At the HSE06 level, Y on Al's site next to interstitial N in wurtzite AlN (P63mc) (charge +2, spin 1/2, about C1 symmetry, nucleus: N with 4 Al at 1.86 to 1.89 Å, 2.69 Å from the atom with the most spin) shows a principal component of A(¹⁴N) with the smallest absolute value of 5.27 MHz, a ¹⁴N principal hyperfine coupling constant (middle by magnitude) of 5.28 MHz, a largest-magnitude principal value of the ¹⁴N hyperfine tensor of 13.5 MHz and a core contribution to A<sub>iso</sub>(¹⁴N) of -2.52 MHz.